Calculated properties

Crystal & Symmetry & Functional & Result \\
\hline
monoclinic Tl3La2AcTe6 & #12 & r²SCAN+rVV10 & field gradient Vzz (La) 0.82 ×10²¹ V/m²; field gradient's asymmetry (La) 0.25; quadrupole coupling size (La) 4.07 MHz; highest NQR line (La) 0.866 MHz; field gradient Vzz (Ac) 4.32 ×10²¹ V/m²; field gradient's asymmetry (Ac) 0.21 \\
monoclinic YCuSnTe3 & #11 & r²SCAN+rVV10 & field gradient Vzz (Y) -1.80 ×10²¹ V/m²; field gradient's asymmetry (Y) 0.27; field gradient Vzz (Cu) 1.47 ×10²¹ V/m²; field gradient's asymmetry (Cu) 0.07; quadrupole coupling size (Cu) 7.81 MHz; highest NQR line (Cu) 3.91 MHz \\
CdZnTeSe & Cc & r²SCAN+rVV10 & field gradient Vzz (Te) -3.99 ×10²¹ V/m²; field gradient's asymmetry (Te) 0.12; field gradient Vzz (Se) 1.99 ×10²¹ V/m²; field gradient's asymmetry (Se) 0.45 \\
monoclinic Ti3V4Mo2 & #12 & r2SCAN & field gradient Vzz (Mo) -2.54 ×10²¹ V/m²; field gradient's asymmetry (Mo) 0.91; quadrupole coupling size (Mo) 1.35 MHz; highest NQR line (Mo) 0.362 MHz \\